Computed values

crystal, symmetry, method, remark, formation enthalpy [eV atom⁻¹]
Cd6Zn6S9Te2Se, "P31m, #157", r2SCAN meta-GGA, -, -0.78
Ti-Mo compound Ti4Mo3, "R-3m, #166", HSE06 hybrid DFT, doubtful: it includes the strain energy of another functional's geometry, 0.00
FeCo8, I4/mmm, DFT (PBEsol), -, 0.02
Hf4Ir4Co2Ni2Al3Ga, "Fmm2, #42", MACE-MPA-0 (machine-learned potential), -, -0.76